Computed values

Task: estimate the ωB97X-D3(BJ) result for gaseous GeH2(OMe)2 (name: dimethoxygermane).
Answer: distance from central Ge to ligand H 1.533 Å, distance from central Ge to ligand O 1.773 Å, angle subtended at Ge by two H atoms 117 °, smallest H–Ge–O bond angle 105 °, θ_max(H–Ge–O) 111 ° and angle subtended at Ge by two O atoms 109 °

Task: estimate the ωB97X-D3(BJ) result for gaseous GeH2(AsH3) (name: (arsine)dihydridogermanium).
Answer: distance from central Ge to ligand H 1.589 Å, d(Ge–As) 2.513 Å, θ(As–Ge–H) 84 ° and angle subtended at Ge by two H atoms 93 °

Q: What does B3LYP-D4/C-PCM give for the intermediate in the aqueous oxidation of the Ge-H bond of Ge(GeH3)(OH)2-H (a cluster model of germanium) by HO2⁻ (3 further explicit waters, etchant at 1 mol/L, multistep oxidation; at this point: adduct)?
A: The Ge–H_LG distance (LG: leaving group) is 1.547 Å.

Q: What does B3LYP-D4/C-PCM give for Ge(SiH3)2(OH)-H with aqueous solvation (before any attack on the bond shown by the dash)?
A: The Ge–H_LG distance (LG: leaving group) is 1.542 Å.